Within r2SCAN molecular dynamics, a PKA on the S sublattice of molybdenum sulfide (MoS2) (2H polytype, bonded to 3 Mo, 150-atom cell at 0 K, at r2SCAN+rVV10's lattice, kicked along [-1 0.24 0.76 0.03], 38° from pointing at a bonded neighbour, on a line that passes 0.9 Å from the S atom 3.0 Å ahead, one trajectory after a recoil of 18.8 eV) is found to have a PKA kinetic energy at t = 39.61 fs of 6.39 eV, a PKA kinetic energy at t = 58.82 fs of 1.38 eV, a PKA kinetic energy at t = 91.04 fs of 0.35 eV, a PKA kinetic energy at t = 134.41 fs of 1.47 eV, a PKA kinetic energy at t = 200.41 fs of 0.31 eV and a PKA kinetic energy at t = 295.38 fs of 0.22 eV.

Within r2SCAN molecular dynamics, a PKA on the Si sublattice of SiC in P6_3mc, hexagonal (4H polytype, on one of the polytype's inequivalent sites, bonded to 4 C, 192-atom cell at 0 K, kicked about 3° off [000-1], 68° from pointing at a bonded neighbour, on a line that passes 0.2 Å from the C atom 3.1 Å ahead, one trajectory after a recoil of 42.8 eV) is found to have a PKA kinetic energy at t = 3.28 fs of 40.41 eV, a PKA kinetic energy at t = 5.27 fs of 38.20 eV, a PKA kinetic energy at t = 7.32 fs of 35.39 eV, a PKA kinetic energy at t = 10.88 fs of 24.49 eV, a PKA kinetic energy at t = 16.62 fs of 1.59 eV and a PKA kinetic energy at t = 24.49 fs of 0.03 eV.